At the r2SCAN level, interstitial helium in intermetallic Ta3W in Immm shows a binding energy for single-He insertion of -3.86 eV, an excess volume of the cell with one added He atom over the pristine cell of 4.9 Å³ and a total magnetic moment of the cell with one extra He atom relative to the pristine cell of 0.00 μB.
At the G0W0 with spin-orbit coupling level, Ca8TaNb7O24(O2)4 in P1 shows a theoretical energy gap of 5.40 eV.
According to DD-RSH-CAM with spin-orbit coupling, the mercury beryllium telluride HgBeTe2 in I-42d has a theoretical lowest direct band-to-band transition energy minus band gap in DD-RSH-CAM of 0.00 eV.
At the r2SCAN+rVV10 level, the (110) surface of Ta3Ga2N in P4132 shows a specific surface energy of 2.20 J/m^2.
At the r2SCAN+rVV10, averaged at 300 K level, monoclinic AlNbO4 shows an average hole effective mass of 3.97 m_0.
At the r2SCAN level, CaCu4Zn8 in I4/mmm shows a mass density of 7.27 g/cm³, an E_hull (compound itself excluded from the hull) of 12 meV atom⁻¹, a cohesive energy per atom of 2.44 eV atom⁻¹ and a Fermi-level density of states of 0.34 per eV per atom.
At the r2SCAN+rVV10 level, the (100) surface of CdInPS in Pmn21 shows a semilocal ionization energy of 5.69 eV and an electron affinity (semilocal DFT) of 4.56 eV.
At the r2SCAN+rVV10 level, Ba3B6O11F2 in P21 shows a shear elastic modulus of 48 GPa and an elastic modulus of 123 GPa.
At the r2SCANh level, In2GeTe in I-42d shows a net magnetization of 0.00 μ_B/atom.
At the r2SCAN level, alpha-Na2UO4 shows a net magnetization of 0.00 μ_B/atom.
At the r2SCAN level, the (0 1 0) surface of Cu3PSe2S2 in Pmn2_1 shows a specific surface energy of 0.30 J/m^2.
At the r2SCAN level, the vanadium iridium germanide V6IrGe in Pm-3 shows an E_form of -0.45 eV atom⁻¹.